formula, case, method, remark, "log10 of the forward prefactor in s⁻¹ at 250 °C, with the adsorbed state as the initial state", "log k (base 10, k in s⁻¹) for the surface reaction from the adsorbed state at 250 °C"
pristine W(110), "reaction Mo(NtBu)2(NMe2)2 → Mo(NtBu)(NMe2)2* + NtBu* (Mo(NtBu)2(NMe2)2 = bis(tert-butylimido)bis(dimethylamido)molybdenum) at a full inhibitor layer of 3-hexyne (bound by hexyne → C6H9* + ½ H2; 3.4 per nm²), less one molecule per cell,, surface cell area 1.48 nm², p = 10 Pa", transition-state theory on r2SCAN+rVV10, "not checked against measurements; from a constrained structure, not a true saddle; with estimated vibrations", 9.2, -38.7
α-cristobalite SiO2(101) with 4.9 OCH3 per nm², "reaction BuSH → SBu* + H* (by S-H scission, opening one of the surface's Si-O bonds; BuSH = butanethiol), 1.63 nm² cell, gas at 10 Pa", transition-state theory on r2SCAN+rVV10, this method missed its lab check on sticking probabilities; with estimated vibrations, 11.2, -8.0